Simulation summary

At the r²SCAN with HSE06 band edges level, Pt3Pb/SiGe(110) (remark: this method failed its lab check) shows an electron barrier of 0.92 eV and a hole barrier of 0.11 eV.

According to r²SCAN with HSE06 band edges, RhSi/Si(100), with segregated Ag (remark: this method failed its lab check) has an electron barrier of 0.69 eV and a hole barrier of 0.43 eV.

At the r²SCAN with HSE06 band edges level, α-FeSi2/InAlAs2(110) (remark: this method failed a lab check: a barrier's change between two contacts on one III–V crystal; this method failed a lab check: a barrier's change between two nitrides or other such compounds on Si or Ge) shows an electron barrier of 0.53 eV and a hole barrier of 0.83 eV.

According to r²SCAN+rVV10 with HSE06 band edges, Pt(001)/HfO2(111) (baddeleyite structure) has an electron barrier of 2.59 eV. In the lab, Pt on HfO2 shows a Schottky barrier for electrons of 3.3 eV (film, from band gap minus valence band offset, XPS).

At the r²SCAN with HSE06 band edges level, Al/AlP(001) (remark: this method failed a lab check: a barrier's change between two contacts on one III–V crystal; this method failed a lab check: a barrier's change between two nitrides or other such compounds on Si or Ge) shows an electron barrier of 0.70 eV and a hole barrier of 1.55 eV.

At the r²SCAN+rVV10 with HSE06 band edges level, the YAg(110)/InSe(0001) [P-6m2] contact (remark: this method failed a lab check: a barrier's change between two metals on one substrate) shows an electron barrier of 0.84 eV and a hole barrier of 0.27 eV.

According to r²SCAN with HSE06 band edges, NiSi2/InGaAs2(001) (remark: this method failed a lab check: a barrier's change between two contacts on one III–V crystal; this method failed a lab check: a barrier's change between two nitrides or other such compounds on Si or Ge) has an electron barrier of -0.02 eV and a hole barrier of 0.54 eV.

At the r²SCAN with hybrid band edges level, 4H-SiC covered by a-Sn0.6Al0.4O1.8 (remark: a learned potential made the glass; this method failed a lab check: barrier for electrons) shows an electron barrier of -1.695 eV.

According to r²SCAN+rVV10 with HSE06 band edges, the Y5Ge3(0001)/Ba2Bi2O5(10-1) contact (remark: this method failed a lab check: a barrier's change between two metals on one substrate) has an electron barrier of 0.06 eV and a hole barrier of 2.66 eV.

At the r²SCAN+rVV10 with HSE06 band edges level, Ag(001)/MgWO4(−111) (wolframite type) shows an electron barrier of 0.50 eV.

At the r²SCAN+rVV10 with HSE06 band edges level, the TiAl(001)/CrCl3(0001) contact (remark: this method failed a lab check: a barrier's change between two metals on one substrate) shows an electron barrier of 0.89 eV and a hole barrier of 3.03 eV.

At the r²SCAN with HSE06 band edges level, VSn2 on GaN(0001) (remark: this method failed its lab check) shows an electron barrier of 0.65 eV and a hole barrier of 2.50 eV.

At the r²SCAN+rVV10 with HSE06 band edges level, Rh(111)/Al2O3(01−12) (corundum structure) shows an electron barrier of 4.36 eV.

At the r²SCAN+rVV10 with HSE06 band edges level, Ir(111)/LaAlO3(10−14) (rhombohedral perovskite type) shows an electron barrier of 2.10 eV.

According to r²SCAN with HSE06 band edges, MnSi/Si(100), with segregated Te (remark: this method failed its lab check) has an electron barrier of 0.38 eV and a hole barrier of 0.74 eV.

According to r²SCAN with HSE06 band edges, ZrOs/β-Ga2O3(001) (remark: this method failed its lab check) has an electron barrier of -0.16 eV and a hole barrier of 4.35 eV.

At the r²SCAN+rVV10 with HSE06 band edges level, the WN(10-10)/Ba3TiS5(001) contact (remark: this method failed a lab check: a barrier's change between two metals on one substrate) shows an electron barrier of 0.88 eV and a hole barrier of 1.32 eV.

According to r²SCAN+rVV10 with HSE06 band edges, Cu(001)/Al2O3(0001) (corundum structure) has an electron barrier of 4.88 eV. As measured, Cu on Al2O3 (amorphous) has a Schottky barrier for electrons of 3.6 eV (ALD film on (100) Si, not crystallized, internal photoemission).

At the r²SCAN with HSE06 band edges level, ScCu on AlAs(001) (remark: this method failed its lab check) shows an electron barrier of 0.54 eV and a hole barrier of 1.45 eV.

At the r²SCAN with HSE06 band edges level, PdCu3/BeTe(001) (remark: this method failed its lab check) shows an electron barrier of 2.14 eV and a hole barrier of 0.27 eV.

At the r²SCAN+rVV10 with HSE06 band edges level, the TaAs(001)/SiO2(001) [P41212] contact (remark: this method failed a lab check: a barrier's change between two metals on one substrate) shows an electron barrier of 2.94 eV and a hole barrier of 4.61 eV.

According to DFT-HSE06, the PdGe/Ge interface with PdGe(001) ∥ Ge(111) (remark: an idealized interface; the same calculation in r2SCAN failed its lab check) has an electron barrier of 0.46 eV and a hole barrier of 0.29 eV.

According to r²SCAN+rVV10 with HSE06 band edges, R3m NiS(10-11) on R-3m RbPrSe2(10-14) (remark: this method failed a lab check: a barrier's change between two metals on one substrate; 4f levels left out) has an electron barrier of 1.32 eV and a hole barrier of 1.19 eV.

According to r²SCAN with HSE06 band edges, Zr/AlGaSb2(110) (remark: this method failed a lab check: a barrier's change between two contacts on one III–V crystal; this method failed a lab check: a barrier's change between two nitrides or other such compounds on Si or Ge) has an electron barrier of 0.46 eV and a hole barrier of 0.38 eV.

According to r²SCAN+rVV10 with HSE06 band edges, the hexagonal La(0001)/ZnSnF6(01-12) contact (remark: this method failed a lab check: a barrier's change between two metals on one substrate) has an electron barrier of 0.16 eV and a hole barrier of 6.16 eV.

According to r²SCAN with HSE06 band edges, NiBi2/AlGaN2(0001) (remark: this method failed its lab check) has an electron barrier of 1.65 eV and a hole barrier of 2.54 eV.

At the r²SCAN with HSE06 band edges level, Ni3Sb/CdS(0001) (remark: this method failed its lab check) shows an electron barrier of 0.35 eV and a hole barrier of 1.81 eV.

At the r²SCAN with HSE06 band edges level, VNi2/β-Ga2O3(001) (remark: this method failed its lab check) shows an electron barrier of 0.17 eV and a hole barrier of 4.01 eV.

At the r²SCAN with HSE06 band edges level, Ti/c-BN(001) (remark: this method failed its lab check) shows an electron barrier of 3.39 eV and a hole barrier of 2.39 eV.

At the r²SCAN with HSE06 band edges level, AuSn/GaN(0001) (remark: this method failed its lab check) shows an electron barrier of 0.97 eV and a hole barrier of 2.18 eV.

According to r²SCAN with hybrid band edges, 4H-SiC covered by a-Hf0.7Al0.3O1.85 (remark: a learned potential made the glass; this method failed a lab check: barrier for electrons) has an electron barrier of 1.073 eV.

According to r²SCAN+rVV10 with HSE06 band edges, Y(0001)/SnO2(100) (rutile type) (remark: the interface didn't stay intact) has an electron barrier of -0.80 eV.